{"compound": "diamond cubic Si", "space_group": "Fd-3m", "system": "iron at an interstitial site, 1 × 10^20 defects per cm^3, each with charge +1 and 3 unpaired electrons, no phonon scattering by free carriers", "method": "HSE06 (partly with r²SCAN force constants) + T-matrix and Boltzmann transport", "remark": "the same calculation in r2SCAN missed its lab check on dopants that give free carriers; leaves out scattering by the defect's spin or reorientation; rough, as its electronic state depends on the k-points", "κ_ph at T = 200 K [W/mK]": 125, "κ_ph at T = 400 K [W/mK]": 65.7, "κ_ph at T = 600 K [W/mK]": 46.1}
{"compound": "rearranged form of α-cristobalite SiO2(101) with NH2, after replacing 1.2 NH2 per nm² by Cl", "system": "surface unit cell of 1.63 nm²", "method": "r²SCAN+rVV10", "remark": "the surface is metastable, as it has a lower form", "Q_Bader (mean) of added Cl bound to 1 Si [e]": -0.80, "d_Cl-Si (avg.), added Cl bound to 1 Si [Å]": 2.047}
{"compound": "InGaZnO4 (amorphous, quench rate = 3 K/ps)", "system": "Ga atom (bonded to 4 O; 3.81 Å from the defect) at an O vacancy holding one H (charge +1; as H on metal; the missing O was bonded to 3 In; nearest metals In at 2.1 Å, In at 2.1 Å, In at 2.2 Å, Zn at 2.9 Å and Ga at 3.4 Å)", "method": "HSE06 on r²SCAN geometries", "remark": "such values missed their lab check; a learned potential made the glass", "C_Q(⁷¹Ga) [MHz]": -18.7}
{"compound": "slab model of the orthorhombic Pca21 HfO2 (011) surface (free-standing, 8 cation layers)", "system": "polar along c, each face carrying 2 × 2 F in place of 2 O per 37 Å²", "method": "r²SCAN+rVV10", "remark": "the same calculation in HSE06 missed its lab check; the k-mesh can miss a band edge", "IE from the bulk valence band edge (P⁺ face) [eV]": 8.80, "ionisation potential from the bulk valence band maximum at the negatively polarised face [eV]": 10.74}
{"compound": "bare AlN(10-10)", "system": "surface Al atom (bonded to 3 N, and to O of the adsorbate; level with the adsorbate-free surface's top heavy atom) beside intact adsorbed acetic acid, coverage 1.08 per nm²", "method": "HSE06 ΔSCF on r²SCAN+rVV10 geometries", "remark": "its lab check passed, but had no case like this; its calibration, in a metal, may not carry over; at best metastable, as a reacted form is lower", "Al 2p3/2 XPS binding energy referred to the vacuum level of the surface before adsorption and calibrated to a single measured peak [eV]": 77.97}
{"compound": "Ru(0001) (clean surface)", "system": "methoxo(methyl)bis(methylcyclopentadienyl)hafnium adsorbed on a full inhibitor layer of bis(dimethylamino)dimethylsilane (bound by SiMe2(NMe2)2 → SiC6H17N2* + ½ H2; 1.9 per nm²), 1.57 nm² supercell, gas pressure 10 Pa", "method": "transition-state theory on r²SCAN+rVV10", "remark": "not checked against measurements; with estimated vibrations", "log10(equilibrium coverage) of the molecularly adsorbed species at 250 °C, as a fraction of sites and with reactions neglected": -7.9}
{"compound": "F_O in amorphous In-Ga oxide (In:Ga = 1:1)", "system": "charge +1, as a fluoride ion, with F bonded to Ga at 1.96 Å, Ga at 2.00 Å, In at 2.41 Å", "method": "DFT-r2SCAN", "remark": "a learned potential made the glass", "highest harmonic wavenumber of the defect with the host atoms frozen [1/cm]": 416, "Bader charge q_Bader of that F [e]": -0.80}
{"compound": "gas-phase dissociative ionization e⁻ + ZrCl3(SMe) → ZrCl2(SMe) + Cl⁺ + 2 e⁻", "method": "ωB97M-V//ωB97X-D3(BJ)", "remark": "not checked against measurements", "thermochemical threshold at 0 K [eV]": 17.95}
{"compound": "O(2×1)/Mo(110) (θ = 0.50 ML, threefold hollow)", "system": "reaction N2H4 → NHNH2* + H* (dissociative adsorption), surface cell area 1.12 nm²", "method": "r²SCAN+rVV10", "change in activation energy on including ZPE, with the adsorbed state as the initial state [eV]": -0.16, "ZPE(TS) − ZPE(separated reactants) [eV]": -0.06, "ZPE contribution to the adsorption energy of the precursor state before reaction [eV]": 0.10, "zero-point vibrational contribution to the energy of reaction, with the separated reactants as the zero of energy and the product as the final state [eV]": 0.06}
{"compound": "solid Sn(StBu)4", "system": "P-421c phase, molecular solid, 2 formula units in each primitive cell", "method": "rev-vdW-DF2", "calculated density [g cm⁻³]": 1.407, "lattice constant a [Å]": 11.058, "lattice constant c [Å]": 9.175, "Γ-point frequency of the lowest optical branch [1/cm]": 29}
{"compound": "CH4 adsorbed on amorphous Si3N4 with 4.3 NH2 and 4.3 NH per nm²", "system": "intact molecule, surface coverage 0.86 nm^-2", "method": "r²SCAN+rVV10", "remark": "one small patch, and a learned potential made the glass; the surface is metastable, as it has a lower form", "net QTAIM charge of the adsorbate [e]": -0.01, "shift in the local vacuum level above the surface upon adsorption [eV]": 0.03}